Relaxed structures from a DFT study of the aqueous cleavage of the Si-O bond of Si(OH)2F-OSi(OH)3 (a cluster model of SiO2) by HF; 1 further explicit water

They can include metastable forms and fragments. Learned potentials proposed many of the starting structures.

The reactants' complex (2 F, 8 H, 7 O and 2 Si atoms, singlet), relaxed in B3LYP-D4 in a continuum of water:
19
pbc="F F F"
O -0.453 2.048 0.122
Si 0.845 1.13 0.585
O 1.573 1.945 1.786
O 1.899 0.866 -0.614
O 0.165 -0.252 1.099
Si -0.854 -1.492 0.87
O -2.338 -1.189 1.444
O -0.894 -1.952 -0.677
F -0.319 -2.7 1.78
F -2.824 1.379 0.453
O 1.224 -1.23 -2.206
H -0.319 2.933 -0.254
H 2.462 1.687 2.075
H 1.712 0.135 -1.257
H -2.749 -0.347 1.165
H -0.122 -1.762 -1.269
H -1.903 1.693 0.311
H 0.974 -0.993 -3.114
H 1.922 -1.899 -2.299

The products' complex (2 F, 8 H, 7 O and 2 Si atoms, singlet), relaxed in B3LYP-D4 in a continuum of water:
19
pbc="F F F"
O 0.93 -0.56 -1.528
Si 0.905 -1.611 -0.256
O 1.675 -1.036 1.051
O 1.688 -3.009 -0.571
O -0.71 -1.786 -0.085
Si -2.124 1.301 -0.447
O -1.525 1.267 1.039
O -1.1 1.179 -1.675
F -2.923 2.67 -0.696
F -3.286 0.198 -0.513
O 1.059 1.557 1.628
H 1.779 -0.243 -1.872
H 1.494 -0.101 1.317
H 1.351 -3.587 -1.272
H -0.564 1.431 1.239
H -0.341 0.54 -1.662
H -1.062 -2.252 0.687
H 1.204 1.85 2.543
H 1.548 2.19 1.076

An intermediate (2 F, 8 H, 7 O and 2 Si atoms, singlet), relaxed in B3LYP-D4 in a continuum of water:
19
pbc="F F F"
O -1.322 1.634 -1.64
Si -0.757 0.103 -1.582
O 0.898 0.049 -1.755
O -1.487 -0.596 -2.859
O -1.06 -0.666 -0.195
Si -0.784 -0.367 1.429
O -1.984 0.229 2.416
O 0.816 -0.675 1.95
F -1.232 -1.942 1.852
F -0.244 1.237 1.062
O 2.537 -0.113 0.246
H -1.123 2.179 -0.862
H 1.292 0.415 -2.563
H -1.264 -1.509 -3.095
H -2.018 1.196 2.449
H 0.956 -1.577 2.28
H 1.966 -0.015 -0.593
H 2.954 0.751 0.424
H 1.857 -0.332 1.036

An intermediate (2 F, 8 H, 7 O and 2 Si atoms, singlet), relaxed in B3LYP-D4 in a continuum of water:
19
pbc="F F F"
O -0.444 -2.642 0.916
Si -0.819 -1.539 -0.224
O -2.36 -1.821 -0.684
O 0.262 -1.722 -1.446
O -0.634 -0.008 0.246
Si -0.026 1.101 1.285
O -0.786 2.519 1.642
O 0.58 2.031 -0.28
F 1.543 0.922 1.688
F -0.536 0.311 2.673
O 1.771 0.518 -2.008
H -1.022 -2.749 1.687
H -2.794 -1.205 -1.293
H 0.322 -2.562 -1.926
H -1.252 2.52 2.492
H 1.081 2.851 -0.136
H 1.091 1.469 -0.961
H 2.701 0.358 -1.783
H 1.321 -0.35 -1.888

An intermediate (2 F, 8 H, 7 O and 2 Si atoms, singlet), relaxed in B3LYP-D4 in a continuum of water:
19
pbc="F F F"
O 1.458 0.79 -1.924
Si 1.413 0.553 -0.316
O 1.822 1.999 0.302
O 2.449 -0.566 0.262
O -0.148 0.187 0.168
Si -1.202 -1.37 -0.396
O 0.212 -1.777 -1.152
O -2.314 -0.348 -1.047
F -2.035 -2.736 -0.845
F -1.344 -1.684 1.191
O -1.246 1.589 1.986
H 1.162 0.055 -2.483
H 2 2.083 1.251
H 2.22 -1.492 0.081
H 0.21 -2.596 -1.67
H -2.111 0.597 -1.013
H -0.863 1.411 2.861
H -1.11 2.539 1.839
H -0.574 0.767 0.906
